{"compound": "AlN(10-10), with one F on each top Al and one H on each top N", "system": "etch step *Al + *NH2 + HCl(g) → *Al-Cl + NH3(g) (HCl turning NH2 into NH3; once the site has reacted with 1 HCl), 0.93 nm² cell", "method": "rev-vdW-DF2//r2SCAN+rVV10", "remark": "not checked against measurements", "reactant adsorption energy (negative if bound) [eV]": -0.35}
{"compound": "bare GaAs(110)", "system": "reaction SiH3(NiPr2) → SiH3* + NiPr2* (dissociative adsorption), 1.35 nm² cell", "method": "r2SCAN+rVV10", "remark": "not checked against measurements", "adsorption energy before reaction (negative if bound) [eV]": -0.82, "energy change on going from the separated reactants to the product [eV]": -0.39, "reaction energy for the lowest-energy site found, from separated reactants to product [eV]": -0.44}